Within r2SCAN+rVV10 with HSE06 band edges, GaAs(110)/Bi2Al4O9(010) is found to have a hole barrier from GaAs into Bi2Al4O9 of 2.59 eV and an electron barrier from Bi2Al4O9 into GaAs of 0.04 eV.
cubic CdSe(110)/CuInTe2(110) was studied in r2SCAN+rVV10 with HSE06 band edges, where its hole barrier from CdSe into CuInTe2 equals -1.01 eV.
Within r2SCAN+rVV10, monolayer GaSe on Mo(111) is found to have an unrelaxed separation energy per unit area of 1.733 J/m^2, a sheet-to-surface distance of 1.877 Å, a WF of the contact of 3.999 eV and a change in vacuum level upon adsorption of the 2D material of 0.327 eV.
Within r2SCAN+rVV10, Pt3Te4(0001) deposited on YAlO3(110) is found to have a shortest film–substrate distance of 2.94 Å and an interface dipole (ID) of 0.07 eV.
Within DFT (r2SCAN), B in place of Ge or Si at the interface of Ge on Si(111) (1.95×10¹⁴ per cm²) is found to have a total energy with the impurity replacing Si in the interior of Si minus that with it at the main interface site of 0.48 eV, an energy change on moving the solute from the main interface site to a substitutional site in the 6th Si atomic layer of 0.44 eV, a substitutional impurity energy in the third atomic plane of silicon, referenced to the principal interface site of 0.36 eV, an energy change on moving the impurity from the main interface site to a substitutional site in the second atomic layer of Si of 0.22 eV, an energy change on moving the impurity from the main interface site to a substitutional site in the first silicon atomic layer of 0.24 eV and an energy change on moving the impurity from the main interface site to a substitutional site in the first germanium atomic layer of 0.00 eV.
Within r2SCAN+rVV10, Fm-3m Ni(111) on Fm-3m Ir(111) is found to have a work of interfacial separation of 4.78 J/m^2, a shortest film–substrate distance of 2.41 Å and a Φ(Ni) − Φ(Ir) of -0.45 eV.
YPd3 on GaN(000-1) was studied in r2SCAN with HSE06 band edges (remark: this method failed its lab check), where its Schottky barrier height for electrons equals 1.37 eV and its Schottky barrier height for holes equals 1.79 eV.
AlInN2(100) [wurtzite (11-20)] deposited on P(010) was studied in r2SCAN+rVV10, where its work of interfacial separation equals 0.73 J/m^2, its shortest film–substrate distance equals 1.65 Å and its interface dipole (ID) equals -0.40 eV.
Lu3Si5 on 4H-SiC(0001) was studied in DFT (r2SCAN), where its interface energy per unit area equals 1.31 J/m^2.
In2AsP(001) with a Pt5Ga3 overlayer was studied in DFT (r2SCAN), where its interface energy per unit area equals 0.63 J/m^2.
Within a dielectric-dependent hybrid+SOC, the Ba0.5Pb0.5Ti0.5Ge0.5O3/SrSnxTi1−xO3 (x = 0.5) heterojunction on a (001) SrSn0.5Ti0.5O3 substrate is found to have a hole barrier from Ba0.5Pb0.5Ti0.5Ge0.5O3 into SrSn0.5Ti0.5O3 of 1.065 eV, a computed band gap of Ba0.5Pb0.5Ti0.5Ge0.5O3 of 3.453 eV and a computed band gap of SrSn0.5Ti0.5O3 of 5.251 eV.
Co3Sr on amorphous Al2O3 was studied in DFT (r2SCAN) (remark: a learned potential made the glass; this method failed a lab check: effective work function on HfO₂), where its EWF equals 3.271 eV.
Within DFT (r2SCAN), Si(100) with a Sc3Si5 overlayer, with interfacial Te is found to have an interface energy per unit area of 0.84 J/m^2.
Within r2SCAN+rVV10, P-62m CaP(10-10) on I-42m Cu2CdSnTe4(101) is found to have a work of interfacial separation of 1.26 J/m^2, a shortest film–substrate distance of 2.50 Å and an interface dipole (ID) of -1.75 eV.
Within r2SCAN+rVV10, a film of Ta(110) on rock salt-structured NaF(001) is found to have a separation between the metal and substrate slabs of 2.51 Å.
Sb_Si at the NiSi(212)/Si(001) interface (0.56×10¹⁴ per cm²) was studied in DFT (r2SCAN) (remark: an idealized interface; this method failed its lab check), where its change in n-type Schottky barrier height (doped − undoped) equals -0.06 eV.
Sr3BiN(110) deposited on MgIn2S4(100) was studied in r2SCAN+rVV10, where its work of interfacial separation equals 1.29 J/m^2, its shortest film–substrate distance equals 2.18 Å and its interface dipole (ID) equals -3.46 eV.
Fm-3m CsF(100) on F-43m InSb(100) was studied in r2SCAN+rVV10 with HSE06 band edges, where its hole barrier from CsF into InSb equals -3.84 eV and its electron barrier from InSb into CsF equals 3.42 eV.
Within r2SCAN+rVV10 with HSE06 band edges, BP(100)/AgScO2(01-12) is found to have a hole barrier from BP into AgScO2 of 2.25 eV and an electron barrier from AgScO2 into BP of 0.68 eV.
Si(001)/NiSi2(001) heterointerface with Ge atoms occupying Si sites (1.69×10¹⁴ per cm²) was studied in DFT (r2SCAN) (remark: an idealized interface; this method failed its lab check), where its Schottky barrier height for electrons equals 0.21 eV and its φB,p equals 0.57 eV.
Within DFT (r2SCAN), Si(100) with a LaSi overlayer, with interfacial Pt is found to have an interface energy per unit area of 0.16 J/m^2.
Within r2SCAN+rVV10, TiAlN2(001) [rock salt (100)] deposited on hexagonal Si3N4(10-10) is found to have a shortest film–substrate distance of 1.67 Å and an interface dipole (ID) of -1.77 eV.
RhIn on SiGe(110) was studied in DFT (r2SCAN), where its interface energy per unit area equals 0.18 J/m^2.
Si(001)/NiSi2(001) heterointerface with Al atoms occupying Si sites (0.84×10¹⁴ per cm²) was studied in DFT (r2SCAN) (remark: an idealized interface; this method failed its lab check), where its change in n-type Schottky barrier height (doped − undoped) equals 0.02 eV.
Cr2AlC(0001) deposited on Si3Ge(110) [diamond structure (100)] was studied in r2SCAN+rVV10 (remark: this method failed a lab check: work of separation), where its work of interfacial separation equals 3.97 J/m^2.
CoAl(110) on Hf-ended HfB2(0001) (aluminium diboride structure) was studied in r2SCAN+rVV10, where its work of separation (WoS) equals 4.66 J/m^2, its work of adhesion Wad (at most 2γ_metal) equals 4.66 J/m^2, its Young's contact angle equals 42 degrees and its separation between the metal and substrate slabs equals 2.38 Å.
Within r2SCAN with HSE06 band edges, BeTe(110) with a Mg overlayer (remark: this method failed a lab check: a barrier's change between two contacts on one III–V crystal; this method failed a lab check: a barrier's change between two nitrides or other such compounds on Si or Ge) is found to have a Schottky barrier height for electrons of 1.20 eV and a Schottky barrier height for holes of 1.21 eV.
Sr2PdO3(101) deposited on ZrSiO4(100) was studied in r2SCAN+rVV10, where its work of interfacial separation equals 0.80 J/m^2, its shortest film–substrate distance equals 1.93 Å and its interface dipole (ID) equals -2.94 eV.
Within r2SCAN+rVV10, Rb2S3(100) deposited on BaCu2S2(100) is found to have a work of interfacial separation of 0.83 J/m^2, a shortest film–substrate distance of 2.14 Å and an interface dipole (ID) of -0.46 eV.
Within r2SCAN+rVV10, ZnSnP2(100)/AlGaAs2(001) [zincblende (100)], fit 2 (remark: not checked against measurements) is found to have a hole barrier from ZnSnP2 into AlGaAs2 of -0.01 eV and an electron barrier from AlGaAs2 into ZnSnP2 of -0.09 eV.
a film of Sb2Te(0001) on Bi2O3(010) was studied in r2SCAN+rVV10 with HSE06 band edges (remark: this method failed a lab check: a barrier's change between two metals on one substrate), where its Schottky barrier height for holes equals 2.35 eV.
Within r2SCAN+rVV10, Bi2SiO5(110) deposited on MgGeAs2(110) is found to have a work of interfacial separation of 1.27 J/m^2, a shortest film–substrate distance of 1.86 Å and an interface dipole (ID) of -2.08 eV.